DFT results

crystal  symmetry  system  theory  remark  result
AgTlGe2O6  R-3  -  PW91  doubtful  mh* (harmonic average over directions) 2.319 m_e
tetragonal ZrOS  P4/nmm  -  DFT-LDA  -  mh* (harmonic average over directions) 0.441 m_e
La3NbO7  Cmcm, no. 63  -1.2% uniaxial strain along [100]  DFT-LDA  -  mh* (harmonic average over directions) 2.150 m_e; energy difference ΔE with respect to the unstrained lattice 1.152 meV atom⁻¹; uniaxial stress (tension positive) -2.057 GPa
NaCrO2  C2/m, no. 12  -1.5% biaxial strain in the (001) plane  mBJ  -  mh* (harmonic average over directions) 3.024 m_e; maximum local spin moment 2.715 μB
BaSrIn2As2  Pm  -  GGA-PBEsol  -  mh* (harmonic average over directions) 0.233 m_e
ordered In0.5Ga1.5O3  Cm, no. 8  -3% uniaxial strain along [100], other dimensions held  GGA-PBE  -  mh* (harmonic average over directions) 2.857 m_e; energy difference ΔE with respect to the unstrained lattice 6.779 meV atom⁻¹; uniaxial stress (tension positive) -5.782 GPa
anticotunnite Li2S  -  -  GGA-PBEsol  -  mh* (harmonic average over directions) 0.712 m_e
K2SrC2O6  R-3m, no. 166  -  LDA+U  doubtful  mh* (harmonic average over directions) 2.334 m_e
HfWO5  Pmc21, no. 26  -  r²SCAN  doubtful  mh* (harmonic average over directions) 3.200 m_e
ordered Sn0.2Si0.8C  I-4m2, no. 119  -  GGA-PBEsol  doubtful  mh* (harmonic average over directions) 0.531 m_e
ordered In0.25Al0.75P0.5As0.5  Pm, no. 6  +2.4% biaxial strain in the (001) plane, other dimensions held  DFT-LDA  -  mh* (harmonic average over directions) 0.167 m_e
Pb2ZrSnO6  P4mm  +0.5% biaxial strain in the (110) plane  GGA-PBEsol  -  mh* (harmonic average over directions) 0.996 m_e; energy difference ΔE with respect to the unstrained lattice 0.431 meV atom⁻¹; avg. in-plane stress (+ = tension) 1.250 GPa
ScYO3  P3m1, no. 156  at 10 GPa  GGA-PBEsol  -  mh* (harmonic average over directions) 0.845 m_e
CuAlCl2Br2  Cm, no. 8  -2% uniaxial strain along [010]  PBE+D3(BJ)  doubtful  mh* (harmonic average over directions) 2.587 m_e
ordered Sn0.75Ge0.25Se  Pm, no. 6  -0.5% biaxial strain in the (001) plane  optB88-vdW  -  mh* (harmonic average over directions) 0.313 m_e; energy difference ΔE with respect to the unstrained lattice 0.384 meV atom⁻¹; avg. in-plane stress (+ = tension) -0.435 GPa
Mg4H7F  Amm2  -  GGA-PBEsol  -  mh* (harmonic average over directions) 1.293 m_e; shear modulus (VRH average) 34.50 GPa; VRH-averaged elastic modulus E 85.88 GPa; Voigt-Reuss-Hill Poisson ratio ν_VRH 0.245; longitudinal wave velocity of the polycrystalline aggregate 7.800 km/s
Cd6SeSTe4  P3, no. 143  +1.2% uniaxial strain along [1-100]  GGA-PBE  -  mh* (harmonic average over directions) 0.166 m_e
SnSi2GeO8  P1  -  r²SCAN+D3(BJ)-ATM  doubtful  mh* (harmonic average over directions) 3.284 m_e
ordered W0.5Mo0.5O3  P21/m, no. 11  -3% uniaxial strain along [001]  rev-vdW-DF2  -  mh* (harmonic average over directions) 1.767 m_e; energy difference ΔE with respect to the unstrained lattice 1.641 meV atom⁻¹; uniaxial stress (tension positive) -1.032 GPa
SnSSe  -  two-dimensional crystal  GGA-PBE  -  mh* (harmonic average over directions) 0.366 m_e
Cs2AgTaS4  Fddd, no. 70  +1.5% uniaxial strain along [100]  GGA-PBEsol  -  mh* (harmonic average over directions) 1.599 m_e; energy difference ΔE with respect to the unstrained lattice 1.227 meV atom⁻¹; uniaxial stress (tension positive) 0.854 GPa
GeSnS2  Pma2  -  rev-vdW-DF2  -  mh* (harmonic average over directions) 0.235 m_e
Ti3SiGe4  P3m1, no. 156  -  r²SCAN  doubtful: the gap is so narrow that the bands may be inverted  mh* (harmonic average over directions) 2.354 m_e
ordered Si0.5Ge0.5  C2/m, no. 12  -  GGA-PBEsol  -  mh* (harmonic average over directions) 0.136 m_e